DFT results

According to DFT-r2SCAN, Al4Sb2O9 [P-3c1] has a net moment of 0.00 μB per atom.
At the DFT-r2SCAN level, Na2Zn5Sc2S9 [P3m1, no. 156] shows a net moment of 0.00 μB per atom.
According to DFT-r2SCAN, HfNbWMo3 [P4mm, no. 99] has a net moment of 0.00 μB per atom.
At the DFT-r2SCAN level, CrNiB2 [Amm2, no. 38] shows a net moment of 0.16 μB per atom.
At the optB86b-vdW level, SbTe3 [R-3m] shows a net moment of 0.00 μB per atom.
At the DFT-r2SCAN level, Th2O(PO4)2 [Cmce, no. 64] shows a net moment of 0.00 μB per atom.
According to DFT-r2SCAN, TlBi2F7 [Cm, no. 8] has a net moment of 0.00 μB per atom.
According to r²SCAN+rVV10, WSb2O6 [P21/c, no. 14] has a net moment of 0.00 μB per atom.
At the r²SCAN+U level, CsLiMoO4 [R3, no. 146] shows a net moment of 0.00 μB per atom.
According to r²SCAN+rVV10, CsCuTe [P63/mmc, no. 194] has a net moment of 0.00 μB per atom.
According to rev-vdW-DF2, KCdTl [P4/nmm, no. 129] has a net moment of 0.00 μB per atom.
At the r²SCAN+rVV10 level, K3V(O2)4 [I-42m, no. 121] shows a net moment of 0.00 μB per atom.
According to DFT-r2SCAN, HfMoNi6 [P-6m2, no. 187] has a net moment of 0.00 μB per atom.
According to DFT-r2SCAN, Hg2Sb4O5Br4 [P21/c, no. 14] has a net moment of 0.00 μB per atom.
According to DFT-r2SCAN, YZnAlC2 [P3m1, no. 156] has a net moment of 0.00 μB per atom.
According to rev-vdW-DF2, ordered SnSe0.5S0.5 [Pmc21, no. 26] has a net moment of 0.00 μB per atom.
According to DFT-r2SCAN, ZnAuPS4 [I-4] has a net moment of 0.00 μB per atom.
At the DFT-PBEsol level, SrMgTl2 [Fm-3m, no. 225] shows a net moment of 0.00 μB per atom.
At the r²SCAN+rVV10 level, TaO2(ClO2) [Pc, no. 7] shows a net moment of 0.00 μB per atom.
At the r²SCAN+U level, NiVO3 [P-1, no. 2] shows a net moment of 0.00 μB per atom.
According to r²SCAN+rVV10, K2Au2SbTe [P-6m2, no. 187] has a net moment of 0.00 μB per atom.
According to DFT-HSE06, Na2PtS2 [Cmc21, no. 36] has a net moment of 0.00 μB per atom.
At the r²SCAN+rVV10 level, Ca4Ni3C5 [C2/m, no. 12] shows a net moment of 0.00 μB per atom.
According to DFT-r2SCAN, LiPd2H2 [P-3m1] has a net moment of 0.00 μB per atom.
At the DFT-r2SCAN level, Ca2BCN [Cm] shows a net moment of 0.00 μB per atom.
At the DFT-r2SCAN level, FeSbSe [P21/c, no. 14] shows a net moment of 0.00 μB per atom.
At the DFT-PBEsol level, LiMg2In2 [Cmcm, no. 63] shows a net moment of 0.00 μB per atom.
According to r²SCAN+rVV10, BaI4 [Cm, no. 8] has a net moment of 0.00 μB per atom.
At the DFT-r2SCAN level, Ba3Ga2O5Cl2 [I213, no. 199] shows a net moment of 0.00 μB per atom.
According to r²SCAN+rVV10, Nb4Pd [Fmmm] has a net moment of 0.00 μB per atom.
According to DFT-r2SCAN, Y2CoGa8 [P4/mmm, no. 123] has a net moment of 0.00 μB per atom.
According to r²SCAN+rVV10, YAgHg [P-6m2, no. 187] has a net moment of 0.00 μB per atom.